Calculated properties

orthorhombic magnesium silicon nitride, -1.2% [010] uniaxial strain | PET-OMat-S (machine-learned potential) | min. optical phonon freq. at Γ (imag. as negative): 208.9 cm^-1
SnGe (space group R-3m) | PET-OMAD-S (machine-learned potential) | min. optical phonon freq. at Γ (imag. as negative): 37.56 cm^-1
tetragonal BTO, +1.5% isotropic strain within the (100) plane | DFT (PBEsol) | min. optical phonon freq. at Γ (imag. as negative): -191.0 cm^-1
Co2PBr (space group P-6m2), -1% isotropic strain within the (0001) plane | DFT (PBEsol) | min. optical phonon freq. at Γ (imag. as negative): 54.83 cm^-1
CaZnFe4O8 (space group R3m) | rigid-ion Morse (force field) | min. optical phonon freq. at Γ (imag. as negative): 148.5 cm^-1
InBPAs (space group Pmm2) | r2SCAN meta-GGA | min. optical phonon freq. at Γ (imag. as negative): 92.27 cm^-1
GeSSe (space group I212121) | DFT-LDA (remark: doubtful: it relaxed to a cell whose proportions differ from the given one's by over 8%) | min. optical phonon freq. at Γ (imag. as negative): 48.09 cm^-1
beta-lead dioxide (space group P42/mnm) | r2SCAN meta-GGA | min. optical phonon freq. at Γ (imag. as negative): 43.87 cm^-1
ScInN2 (space group R-3m), -3.6% isotropic strain within the (0001) plane | DFT (PBEsol) | min. optical phonon freq. at Γ (imag. as negative): 142.7 cm^-1
Ca3CS (space group Pm-3m) | PET-OMat-S (machine-learned potential) | min. optical phonon freq. at Γ (imag. as negative): -96.71 cm^-1
HgTlTe (space group Pnma) | DFT (PBEsol) | min. optical phonon freq. at Γ (imag. as negative): -58.09 cm^-1
TaPtSi (space group F-43m), keeping the TaNiSi lattice | DFT (PBEsol) | min. optical phonon freq. at Γ (imag. as negative): 249.7 cm^-1
CoNiAl2 (space group P4/mmm), under 1.5 GPa pressure | DFT (PBE) | min. optical phonon freq. at Γ (imag. as negative): 188.6 cm^-1
MgCu2Se2 (space group P-4m2) | PBE+D3(BJ) | min. optical phonon freq. at Γ (imag. as negative): 37.51 cm^-1
HfSiS (space group P4/nmm) | optB88-vdW | min. optical phonon freq. at Γ (imag. as negative): 88.12 cm^-1
SbAs (antimony arsenide) (space group R3m), [11-20], [0001] shear strain component = +1.5% | DFT (PBEsol) | min. optical phonon freq. at Γ (imag. as negative): 112.7 cm^-1
Sc2InN3 (space group Immm), [100], [010] shear strain component = +2.25% | PET-OMAD-S (machine-learned potential) | min. optical phonon freq. at Γ (imag. as negative): 143.8 cm^-1
Ba4PbHf5O15 (space group P4/mmm) | MACE-MPA-0 (machine-learned potential) | min. optical phonon freq. at Γ (imag. as negative): -73.21 cm^-1
C, sheet, +4% uniaxial strain in its plane, at right angles to a shortest lattice vector | LCBOP (force field) | min. optical phonon freq. at Γ (imag. as negative): 829.6 cm^-1
CoBrCl, sheet, +1% biaxial strain in its plane | DFT (PBEsol) | min. optical phonon freq. at Γ (imag. as negative): -44.84 cm^-1
Li7VO6 (space group R3) | DFT (PBEsol) | min. optical phonon freq. at Γ (imag. as negative): 177.3 cm^-1 | mean electronic dielectric constant ε∞: 4.629 | isotropically averaged refractive index n(λ → ∞): 2.151
Si5C4Ge (space group R3m) | PET-MAD-S 1.6 (machine-learned potential) | min. optical phonon freq. at Γ (imag. as negative): 47.13 cm^-1
RbSnBr3 (rubidium tin bromide) (space group Pm-3m) | DFT (PBE) | min. optical phonon freq. at Γ (imag. as negative): -29.13 cm^-1
MoB2 (molybdenum diboride) (space group P63/mmc) | PET-OMat-S (machine-learned potential) | min. optical phonon freq. at Γ (imag. as negative): 116.8 cm^-1
Al4PAs2Sb (space group Pmm2), on the lattice of Ga4PAs2Sb | GFN1-xTB (tight binding) | min. optical phonon freq. at Γ (imag. as negative): 45.69 cm^-1
YSc2N3 (space group P-3m1) | PET-OMat-S+D3(BJ) (machine-learned potential) | min. optical phonon freq. at Γ (imag. as negative): 152.1 cm^-1
SnS2O6 (space group Pa-3) | SevenNet-l3i5 (machine-learned potential) | min. optical phonon freq. at Γ (imag. as negative): 56.65 cm^-1
PdNiTe4 (space group P2/m) | vdW-DF-C09 | min. optical phonon freq. at Γ (imag. as negative): 82.54 cm^-1
PtS-type platinum(II) oxide | AM05 | min. optical phonon freq. at Γ (imag. as negative): 134.6 cm^-1
Se (selenium) (space group P3121), (0001) plane strained biaxially by +2%, remaining dimensions unchanged | PBE+D3(BJ) | min. optical phonon freq. at Γ (imag. as negative): 117.8 cm^-1
MgZrO3 (magnesium zirconate) (space group P4mm) | DFT-LDA | min. optical phonon freq. at Γ (imag. as negative): 43.67 cm^-1 | mean electronic dielectric constant ε∞: 4.021 | isotropically averaged refractive index n(λ → ∞): 2.005 | birefringence (ne − no): -0.005
Mg4CdZnO6 (space group P2/m), at 16 GPa | DFT (PBEsol) | min. optical phonon freq. at Γ (imag. as negative): 132.9 cm^-1 | mean electronic dielectric constant ε∞: 3.772 | isotropically averaged refractive index n(λ → ∞): 1.942